First-principles data

[GGA-PBEsol] TaNbN2 (space group P-6m2), +2% biaxial strain in the (11-20) plane: near-Fermi-level density of states (DOS, window half-width ≈ 0.2 eV) = 0.194 states/eV per atom, avg. Fermi velocity vF = 4.000 10⁵ m/s
[PET-OMat-S (machine-learned potential)] ordered Cd0.5Zn0.5Te (space group P3m1, #156): ΔEf = -0.5 eV/atom